crystal & space group & theory & total magnetic moment per atom [μB per atom] \\
\hline
La9Ni5O19 & Imma & DFT (r2SCAN) & 0.00 \\